{"compound": "GaAsSSe3", "space_group": "P1, no. 1", "method": "PBEsol", "mean electron effective mass [electron masses]": 0.52}
{"compound": "Be2LiGaSe4", "space_group": "I-42m, no. 121", "method": "PBEsol", "volume [Å³ per atom]": 19.5}